{"compound": "reaction Mo(CH2CHCH2)4(g) + (CH3)2NNH2(g) → Mo(s) + 11/3 CH3CHCH2(g) + CH3NCH2(g) + HCN(g)", "method": "RPBE//rev-vdW-DF2", "remark": "this method missed its lab check, putting depositions too far uphill", "electronic energy change of the reaction, ΔE [eV]": -1.76, "Gibbs reaction energy at 200 °C, all gases at 1 bar each [eV]": -5.53, "Gibbs reaction energy at 300 °C, all gases at 1 bar each [eV]": -6.25, "Gibbs reaction energy at 400 °C, all gases at 1 bar each [eV]": -6.96}
{"compound": "reaction 16/3 CuAl2(s) + [CuCl]4(g) → 28/3 CuAl(s) + 2/3 [AlCl3]2(g)", "method": "RPBE//rev-vdW-DF2", "remark": "this method missed its lab check, putting depositions too far uphill", "electronic energy change of the reaction, ΔE [eV]": -5.63, "Gibbs reaction energy at 200 °C, all gases at 1 bar each [eV]": -4.99, "Gibbs reaction energy at 300 °C, all gases at 1 bar each [eV]": -4.85, "Gibbs reaction energy at 400 °C, all gases at 1 bar each [eV]": -4.72}
{"compound": "reaction Ru(EtCp)(dmpd)(g) + chd(g) → Ru(s) + cyclo[C(CHCH3)CHCHCHCH](g) + cyclo[CH2CH2CH2CH2CHCH](g) + 2 CH3CCH(g) + 1/2 C2H4(g)", "system": "chd: 1,3-cyclohexadiene, dmpd: 2,4-dimethylpentadienyl", "method": "r2SCAN+rVV10//rev-vdW-DF2", "remark": "this method missed its lab check, putting depositions too far uphill", "electronic energy change of the reaction, ΔE [eV]": 3.99, "Gibbs reaction energy at 200 °C, all gases at 1 bar each [eV]": 1.54, "Gibbs reaction energy at 300 °C, all gases at 1 bar each [eV]": 1.08, "Gibbs reaction energy at 400 °C, all gases at 1 bar each [eV]": 0.62}
{"compound": "reaction 2 CoCp2(g) + 5/2 [Al(N(CH3)2)3]2(g) + 5/2 H2(g) → Co2Al5(s) + 15 CH3NCH2(g) + 10 C2H4(g)", "method": "rev-vdW-DF2", "remark": "this method missed its lab check, putting depositions too far uphill", "electronic energy change of the reaction, ΔE [eV]": 22.01, "Gibbs reaction energy at 200 °C, all gases at 1 bar each [eV]": 5.55, "Gibbs reaction energy at 300 °C, all gases at 1 bar each [eV]": 2.41, "Gibbs reaction energy at 400 °C, all gases at 1 bar each [eV]": -0.70}
{"compound": "Ni(PF3)4(g) + 2/3 Si3H8(g) → NiSi2(s) + 4 PF3(g) + 8/3 H2(g)", "method": "rev-vdW-DF2", "remark": "this method missed its lab check, putting depositions too far uphill", "electronic energy change of the reaction, ΔE [eV]": 0.37, "Gibbs reaction energy at 200 °C, all gases at 1 bar each [eV]": -3.11, "Gibbs reaction energy at 300 °C, all gases at 1 bar each [eV]": -3.76, "Gibbs reaction energy at 400 °C, all gases at 1 bar each [eV]": -4.40}
{"compound": "reaction 2 Ir(CH2CHCH2)(CO)3(g) + 9 AlH(CH3)2(g) → Ir2Al9(s) + 12 C2H2(g) + 6 CO(g) + 49/2 H2(g)", "method": "RPBE//rev-vdW-DF2", "remark": "this method missed its lab check, putting depositions too far uphill", "electronic energy change of the reaction, ΔE [eV]": 28.93, "Gibbs reaction energy at 200 °C, all gases at 1 bar each [eV]": 7.67, "Gibbs reaction energy at 300 °C, all gases at 1 bar each [eV]": 4.10, "Gibbs reaction energy at 400 °C, all gases at 1 bar each [eV]": 0.50}
{"compound": "deposition of WSi2(s) from W(C6H6)2(g) and 2 SiH3CH3(g), releasing 7 C2H2(g) and 5 H2(g)", "method": "r2SCAN+rVV10//rev-vdW-DF2", "remark": "this method missed its lab check, putting depositions too far uphill", "electronic energy change of the reaction, ΔE [eV]": 15.35, "Gibbs reaction energy at 200 °C, all gases at 1 bar each [eV]": 7.98, "Gibbs reaction energy at 300 °C, all gases at 1 bar each [eV]": 6.66, "Gibbs reaction energy at 400 °C, all gases at 1 bar each [eV]": 5.32}
{"compound": "reaction Co(EtCp)2(g) + Al(CH3)3(g) → CoAl(s) + 31/14 cyclo[C(CHCH3)CHCHCHCH](g) + 23/14 H2(g) + 3/2 CH4(g)", "method": "rev-vdW-DF2", "remark": "this method missed its lab check, putting depositions too far uphill", "electronic energy change of the reaction, ΔE [eV]": 0.57, "Gibbs reaction energy at 200 °C, all gases at 1 bar each [eV]": -1.66, "Gibbs reaction energy at 300 °C, all gases at 1 bar each [eV]": -2.05, "Gibbs reaction energy at 400 °C, all gases at 1 bar each [eV]": -2.44}
{"compound": "overall reaction Ni(PF3)4 (g) + SiH4 (g) → NiSi (s) + 4PF3 (g) + 2H2 (g)", "method": "optB88-vdW//rev-vdW-DF2", "remark": "this method missed its lab check, putting depositions too far uphill", "electronic energy change of the reaction, ΔE [eV]": 0.86, "Gibbs reaction energy at 200 °C, all gases at 1 bar each [eV]": -2.16, "Gibbs reaction energy at 300 °C, all gases at 1 bar each [eV]": -2.72, "Gibbs reaction energy at 400 °C, all gases at 1 bar each [eV]": -3.28}
{"compound": "the reaction MoOCl4(g) + 4 SiH3CH3(g) → MoSi2(s) + 2 SiCl2(g) + CO(g) + 15/2 H2(g) + 3 CH3(g)", "method": "RPBE//rev-vdW-DF2", "remark": "this method missed its lab check, putting depositions too far uphill", "electronic energy change of the reaction, ΔE [eV]": 7.66, "Gibbs reaction energy at 200 °C, all gases at 1 bar each [eV]": 1.59, "Gibbs reaction energy at 300 °C, all gases at 1 bar each [eV]": 0.52, "Gibbs reaction energy at 400 °C, all gases at 1 bar each [eV]": -0.56}
{"compound": "reaction Co(iPr-amd)2(g) + Si2H6(g) → CoSi2(s) + 2 CH3CCH(g) + 4 CH3CN(g) + C2H4(g) + 8 H2(g)", "system": "iPr-amd: N,N'-diisopropylacetamidinate", "method": "RPBE//rev-vdW-DF2", "remark": "this method missed its lab check, putting depositions too far uphill", "electronic energy change of the reaction, ΔE [eV]": 6.50, "Gibbs reaction energy at 200 °C, all gases at 1 bar each [eV]": -4.23, "Gibbs reaction energy at 300 °C, all gases at 1 bar each [eV]": -6.09, "Gibbs reaction energy at 400 °C, all gases at 1 bar each [eV]": -7.96}
{"compound": "the reaction TaI5(g) + 2 SiHCl3(g) + 9/2 H2(g) → TaSi2(s) + 6 HCl(g) + 5 HI(g)", "method": "RPBE//rev-vdW-DF2", "remark": "this method missed its lab check, putting depositions too far uphill", "electronic energy change of the reaction, ΔE [eV]": 6.09, "Gibbs reaction energy at 200 °C, all gases at 1 bar each [eV]": 3.50, "Gibbs reaction energy at 300 °C, all gases at 1 bar each [eV]": 3.00, "Gibbs reaction energy at 400 °C, all gases at 1 bar each [eV]": 2.51}
{"compound": "reaction 3 Rh(acac)3(g) + 4 SiH4(g) → Rh3Si4(s) + 9 CH3CCH(g) + 9 CH2CO(g) + 7/2 H2(g) + 9 H2O(g)", "system": "acac: acetylacetonate", "method": "optB88-vdW//rev-vdW-DF2", "remark": "this method missed its lab check, putting depositions too far uphill", "electronic energy change of the reaction, ΔE [eV]": 23.52, "Gibbs reaction energy at 200 °C, all gases at 1 bar each [eV]": 3.20, "Gibbs reaction energy at 300 °C, all gases at 1 bar each [eV]": -0.69, "Gibbs reaction energy at 400 °C, all gases at 1 bar each [eV]": -4.56}
{"compound": "the reaction Rh(acac)3(g) + 9 O2(g) → Rh(s) + 9 CO2(g) + 6 CO(g) + 21/2 H2(g)", "system": "acac: acetylacetonate", "method": "optB88-vdW//rev-vdW-DF2", "remark": "this method missed its lab check, putting depositions too far uphill", "electronic energy change of the reaction, ΔE [eV]": -26.42, "Gibbs reaction energy at 200 °C, all gases at 1 bar each [eV]": -38.53, "Gibbs reaction energy at 300 °C, all gases at 1 bar each [eV]": -40.58, "Gibbs reaction energy at 400 °C, all gases at 1 bar each [eV]": -42.66}
{"compound": "reaction Al(CH3CH(CH2)CH3)3(g) + Ni(PF3)4(g) → NiAl(s) + 3 CH3C(CH2)CH3(g) + 4 PF3(g) + 3/2 H2(g)", "method": "r2SCAN+rVV10//rev-vdW-DF2", "remark": "this method missed its lab check, putting depositions too far uphill", "electronic energy change of the reaction, ΔE [eV]": 3.65, "Gibbs reaction energy at 200 °C, all gases at 1 bar each [eV]": -1.74, "Gibbs reaction energy at 300 °C, all gases at 1 bar each [eV]": -2.71, "Gibbs reaction energy at 400 °C, all gases at 1 bar each [eV]": -3.68}
{"compound": "reaction Ti(N(CH3)2)2Cl2(g) + Si2Cl6(g) + 3 H2(g) → TiSi2(s) + 2 CH3NCH2(g) + 8 HCl(g)", "method": "r2SCAN+rVV10//rev-vdW-DF2", "remark": "this method missed its lab check, putting depositions too far uphill", "electronic energy change of the reaction, ΔE [eV]": 9.55, "Gibbs reaction energy at 200 °C, all gases at 1 bar each [eV]": 5.77, "Gibbs reaction energy at 300 °C, all gases at 1 bar each [eV]": 5.07, "Gibbs reaction energy at 400 °C, all gases at 1 bar each [eV]": 4.36}
{"compound": "the reaction 23 Mo(s) + Mo(C6H6)2(g) → 12 Mo2C(s) + 6 H2(g)", "method": "optB88-vdW//rev-vdW-DF2", "remark": "this method missed its lab check, putting depositions too far uphill", "electronic energy change of the reaction, ΔE [eV]": -7.98, "Gibbs reaction energy at 200 °C, all gases at 1 bar each [eV]": -12.34, "Gibbs reaction energy at 300 °C, all gases at 1 bar each [eV]": -12.92, "Gibbs reaction energy at 400 °C, all gases at 1 bar each [eV]": -13.53}
{"compound": "tantalum deposition via Ta(CH3O)5(g) + 5 AlI3(g) → Ta(s) + 5 Al(CH3O)I2(g) + 5/2 I2(g)", "method": "rev-vdW-DF2", "remark": "this method missed its lab check, putting depositions too far uphill", "electronic energy change of the reaction, ΔE [eV]": 4.49, "Gibbs reaction energy at 200 °C, all gases at 1 bar each [eV]": 3.24, "Gibbs reaction energy at 300 °C, all gases at 1 bar each [eV]": 2.98, "Gibbs reaction energy at 400 °C, all gases at 1 bar each [eV]": 2.73}
{"compound": "reaction Ru(EtCp)2(g) + SiH3N(CH3)2(g) → RuSi(s) + 2 cyclo[C(CHCH3)CHCHCHCH](g) + CH3NCH2(g) + 3 H2(g)", "method": "r2SCAN+rVV10//rev-vdW-DF2", "remark": "this method missed its lab check, putting depositions too far uphill", "electronic energy change of the reaction, ΔE [eV]": 2.97, "Gibbs reaction energy at 200 °C, all gases at 1 bar each [eV]": -0.34, "Gibbs reaction energy at 300 °C, all gases at 1 bar each [eV]": -0.91, "Gibbs reaction energy at 400 °C, all gases at 1 bar each [eV]": -1.49}
{"compound": "reaction 5 MoF6(g) + 13 SiH3CH3(g) → Mo5Si3(s) + 10 SiF3CH3(g) + 39/2 H2(g) + 3 CH3(g)", "method": "r2SCAN+rVV10//rev-vdW-DF2", "remark": "this method missed its lab check, putting depositions too far uphill", "electronic energy change of the reaction, ΔE [eV]": -33.64, "Gibbs reaction energy at 200 °C, all gases at 1 bar each [eV]": -42.09, "Gibbs reaction energy at 300 °C, all gases at 1 bar each [eV]": -43.67, "Gibbs reaction energy at 400 °C, all gases at 1 bar each [eV]": -45.29}
{"compound": "the reaction NbBr5(g) + 13/12 Si3H8(g) → NbSi2(s) + 5/4 SiBr4(g) + 13/3 H2(g)", "method": "rev-vdW-DF2", "remark": "this method missed its lab check, putting depositions too far uphill", "electronic energy change of the reaction, ΔE [eV]": -2.29, "Gibbs reaction energy at 200 °C, all gases at 1 bar each [eV]": -3.96, "Gibbs reaction energy at 300 °C, all gases at 1 bar each [eV]": -4.27, "Gibbs reaction energy at 400 °C, all gases at 1 bar each [eV]": -4.58}
{"compound": "reaction 1/6 AlH3(N(CH3)3)(g) + IrCl(CO)3(g) → Ir(s) + 1/6 AlCl3(g) + 1/6 N(CH3)3(g) + 3 CO(g) + 1/2 HCl(g)", "method": "r2SCAN+rVV10//rev-vdW-DF2", "remark": "this method missed its lab check, putting depositions too far uphill", "electronic energy change of the reaction, ΔE [eV]": 1.51, "Gibbs reaction energy at 200 °C, all gases at 1 bar each [eV]": -0.37, "Gibbs reaction energy at 300 °C, all gases at 1 bar each [eV]": -0.72, "Gibbs reaction energy at 400 °C, all gases at 1 bar each [eV]": -1.08}
{"compound": "reaction Co(tmeda)Cl2(g) + 1/2 SiH2I2(g) → Co(s) + tmeda(g) + 1/2 SiCl2(g) + 1/2 I2(g) + HCl(g)", "system": "tmeda: tetramethylethylenediamine", "method": "r2SCAN+rVV10//rev-vdW-DF2", "remark": "this method missed its lab check, putting depositions too far uphill", "electronic energy change of the reaction, ΔE [eV]": 2.27, "Gibbs reaction energy at 200 °C, all gases at 1 bar each [eV]": 1.16, "Gibbs reaction energy at 300 °C, all gases at 1 bar each [eV]": 0.96, "Gibbs reaction energy at 400 °C, all gases at 1 bar each [eV]": 0.76}
{"compound": "reaction 6 Al(CH3)3(g) + 1/2 [ScI3]2(g) → Al3Sc(s) + 3 AlI(g) + 18 CH3(g)", "method": "RPBE//rev-vdW-DF2", "remark": "this method missed its lab check, putting depositions too far uphill", "electronic energy change of the reaction, ΔE [eV]": 34.34, "Gibbs reaction energy at 200 °C, all gases at 1 bar each [eV]": 23.46, "Gibbs reaction energy at 300 °C, all gases at 1 bar each [eV]": 21.54, "Gibbs reaction energy at 400 °C, all gases at 1 bar each [eV]": 19.64}
{"compound": "reaction 1/2 Ir(s) + N2O(g) → 1/2 IrO2(s) + N2(g)", "method": "r2SCAN+rVV10//rev-vdW-DF2", "remark": "not checked against measurements", "electronic energy change of the reaction, ΔE [eV]": -1.90, "Gibbs reaction energy at 200 °C, all gases at 1 bar each [eV]": -1.83, "Gibbs reaction energy at 300 °C, all gases at 1 bar each [eV]": -1.81, "Gibbs reaction energy at 400 °C, all gases at 1 bar each [eV]": -1.79}
{"compound": "reaction 7 AlH3(N(CH3)3)(g) + Ta(CH3)3Cl2(g) → Al3Ta(s) + 3 AlH2(CH3)(g) + AlHCl2(g) + 7 N(CH3)3(g) + 7 H2(g)", "method": "r2SCAN+rVV10//rev-vdW-DF2", "remark": "this method missed its lab check, putting depositions too far uphill", "electronic energy change of the reaction, ΔE [eV]": 1.55, "Gibbs reaction energy at 200 °C, all gases at 1 bar each [eV]": -5.29, "Gibbs reaction energy at 300 °C, all gases at 1 bar each [eV]": -6.59, "Gibbs reaction energy at 400 °C, all gases at 1 bar each [eV]": -7.89}
{"compound": "reaction Cu(P(CH3)3)(acac)(g) + 3/2 [AlI3]2(g) + 7/2 H2(g) → CuAl2(s) + Al(acac)I2(g) + P(CH3)3(g) + 7 HI(g)", "system": "acac: acetylacetonate", "method": "optB88-vdW//rev-vdW-DF2", "remark": "this method missed its lab check, putting depositions too far uphill", "electronic energy change of the reaction, ΔE [eV]": 5.44, "Gibbs reaction energy at 200 °C, all gases at 1 bar each [eV]": 3.11, "Gibbs reaction energy at 300 °C, all gases at 1 bar each [eV]": 2.69, "Gibbs reaction energy at 400 °C, all gases at 1 bar each [eV]": 2.27}
{"compound": "reaction 3 MoH2Cp2(g) + SiH3CH3(g) → Mo3Si(s) + 31/5 CpH(g) + 12/5 H2(g)", "method": "RPBE//rev-vdW-DF2", "remark": "this method missed its lab check, putting depositions too far uphill", "electronic energy change of the reaction, ΔE [eV]": -0.62, "Gibbs reaction energy at 200 °C, all gases at 1 bar each [eV]": -3.95, "Gibbs reaction energy at 300 °C, all gases at 1 bar each [eV]": -4.65, "Gibbs reaction energy at 400 °C, all gases at 1 bar each [eV]": -5.32}
{"compound": "the reaction 13 Al(CH3CH(CH2)CH3)3(g) + 9/2 [Cu(Me-amd)]2(g) → Cu9Al4(s) + 9 Al(CH3CH(CH2)CH3)2(Me-amd)(g) + 21 CH3C(CH2)CH3(g) + 21/2 H2(g)", "system": "Me-amd: N,N'-dimethylacetamidinate", "method": "r2SCAN+rVV10//rev-vdW-DF2", "remark": "this method missed its lab check, putting depositions too far uphill", "electronic energy change of the reaction, ΔE [eV]": -6.65, "Gibbs reaction energy at 200 °C, all gases at 1 bar each [eV]": -25.94, "Gibbs reaction energy at 300 °C, all gases at 1 bar each [eV]": -29.35, "Gibbs reaction energy at 400 °C, all gases at 1 bar each [eV]": -32.79}
{"compound": "reaction 13/15 Al3Ta(s) + TaI5(g) → 14/15 Ta2Al(s) + 5/3 AlI3(s)", "method": "r2SCAN+rVV10//rev-vdW-DF2", "remark": "this method missed its lab check, putting depositions too far uphill", "electronic energy change of the reaction, ΔE [eV]": -2.68, "Gibbs reaction energy at 200 °C, all gases at 1 bar each [eV]": -1.86, "Gibbs reaction energy at 300 °C, all gases at 1 bar each [eV]": -1.71, "Gibbs reaction energy at 400 °C, all gases at 1 bar each [eV]": -1.56}
{"compound": "reaction 1/2 Mo(s) + H2O(g) → 1/2 MoO2(s) + H2(g)", "method": "rev-vdW-DF2", "remark": "not checked against measurements", "electronic energy change of the reaction, ΔE [eV]": -0.71, "Gibbs reaction energy at 200 °C, all gases at 1 bar each [eV]": -0.67, "Gibbs reaction energy at 300 °C, all gases at 1 bar each [eV]": -0.63, "Gibbs reaction energy at 400 °C, all gases at 1 bar each [eV]": -0.59}
{"compound": "reaction 15 CuAl2(s) + Al(CH3CH(CH2)CH3)3(g) → 4 Al4C3(s) + 15 CuAl(s) + 27/2 H2(g)", "method": "RPBE//rev-vdW-DF2", "remark": "this method missed its lab check, putting depositions too far uphill", "electronic energy change of the reaction, ΔE [eV]": 4.14, "Gibbs reaction energy at 200 °C, all gases at 1 bar each [eV]": -4.71, "Gibbs reaction energy at 300 °C, all gases at 1 bar each [eV]": -5.93, "Gibbs reaction energy at 400 °C, all gases at 1 bar each [eV]": -7.16}